First-principles data

O vacancy with added N near the amorphous Al2O3/amorphous InGaZnO4 interface, 1.5 Å into the amorphous InGaZnO4 from interface 1
functional: HISS
remark: one site in one model; the same calculation in HSE06 missed its lab check
transition level above valence band of amorphous InGaZnO4 (+2/+1): 2.50 eV